{"formula": "HfMoN3Nb", "sg": "Imm2", "xc": "DFT (PBE)", "remark": "doubtful: the average over energy may be far from the value at the Fermi level itself, and can even change the other way", "density of electronic states g(E) within roughly 0.2 eV on either side of the Fermi level [states/eV per atom]": 0.326}